First-principles data

crystal & system & method & remark & result \\
\hline
heavily molybdenum-doped ZnO (P63mc, 2.78% of the zinc replaced, 1.2×10²¹ dopant atoms/cm³) & periodically repeated neutral impurity with 3m point symmetry, at the pure host's r2SCAN lattice constants, SOC not included & TASK on r²SCAN geometries & not checked against measurements; dopant states pin the Fermi level, so the carrier count is an estimate & spectral weight kept by the unfolded band (conduction band, at the level that 2 electrons per dopant would reach) 79 %; share of the band on Mo (conduction band, at the level that 2 electrons per dopant would reach) 10 %; share of the band on the replaced atom before doping (conduction band, at the level that 2 electrons per dopant would reach) 1.2 % \\
InGaZnO$_{4}$ (space group R3m) doped with 3.1×10²¹ cm⁻³ Ta on 25% of the Ga sites & Ga/Zn layer-ordered crystal, periodic neutral dopants, pristine r2SCAN cell, no SOC & HSE06 on r²SCAN geometries & not checked against measurements; dopant states pin the Fermi level, so the carrier count is an estimate & spectral weight kept by the unfolded band (conduction band, at the level that 2 electrons per dopant would reach) 72 %; share of the band on Ta (conduction band, at the level that 2 electrons per dopant would reach) 15 %; share of the band on the replaced atom before doping (conduction band, at the level that 2 electrons per dopant would reach) 4.5 % \\
SiGe (F-43m) with Tl on 6.25% of the Si sites (1.5×10²¹ cm⁻³) & ordered alloy, periodic array of neutral dopants, at the undoped r2SCAN lattice, no spin-orbit coupling & HSE06 on r²SCAN geometries & not checked against measurements & unfolded spectral weight at the Fermi wave vector k$_{F}$ 62 %; projection of the band onto Tl atoms at the Fermi surface 10 %; contribution of the replaced host atom to the band at the Fermi surface before doping 2.5 % \\
heavily zinc-doped GaN (P63mc, 2.78% of the gallium replaced, 1.2×10²¹ dopant atoms/cm³) & periodic dopants in the neutral charge state, lattice vectors of the r2SCAN-relaxed undoped host, spin-orbit effects omitted & LAK on r²SCAN geometries & not checked against measurements & unfolded spectral weight at the Fermi wave vector k$_{F}$ 63 %; projection of the band onto Zn atoms at the Fermi surface 8.5 %; contribution of the replaced host atom to the band at the Fermi surface before doping 0.7 % \\
WS$_{2}$ (2H polytype, P63/mmc) containing 5.7×10²⁰ N atoms per cm³ on 1.56% of its S lattice sites & bulk layered host at its undoped r2SCAN+rVV10 lattice constants, regularly spaced neutral dopants, without spin-orbit effects & TASK on r²SCAN+rVV10 geometries & not checked against measurements & unfolded spectral weight at the Fermi wave vector k$_{F}$ 52 %; projection of the band onto N atoms at the Fermi surface 9.9 %; contribution of the replaced host atom to the band at the Fermi surface before doping 0.5 % \\
ZnO (P63mc) with B on 6.25% of the Zn sites (2.6×10²¹ cm⁻³) & periodic array of neutral dopants, at the undoped r2SCAN lattice, no spin-orbit coupling & LAK on r²SCAN geometries & not checked against measurements & unfolded spectral weight at the Fermi wave vector k$_{F}$ 66 %; projection of the band onto B atoms at the Fermi surface 2.9 %; contribution of the replaced host atom to the band at the Fermi surface before doping 2.7 % \\
4H-SiC (space group P6₃mc) in which Al replaces 6.25% of the Si atoms (3.0×10²¹ cm⁻³) & charge-neutral periodic doping, hexagonal site bonded to 4 carbon atoms, cell fixed to the undoped r2SCAN lattice, dopant site symmetry 3m, no spin-orbit interaction & TASK on r²SCAN geometries & not checked against measurements; another form is close in energy, and other methods may prefer it & unfolded spectral weight at the Fermi wave vector k$_{F}$ 68 %; projection of the band onto Al atoms at the Fermi surface 6.8 %; contribution of the replaced host atom to the band at the Fermi surface before doping 1.7 % \\
ZnO (P63mc) with Sb on 6.25% of the Zn sites (2.6×10²¹ cm⁻³) & periodic array of neutral dopants, at the undoped r2SCAN lattice, site symmetry 1, no spin-orbit coupling & DFT-r2SCAN & not checked against measurements; another form is close in energy, and other methods may prefer it & unfolded spectral weight at the Fermi wave vector k$_{F}$ 67 %; projection of the band onto Sb atoms at the Fermi surface 11 %; contribution of the replaced host atom to the band at the Fermi surface before doping 2.6 % \\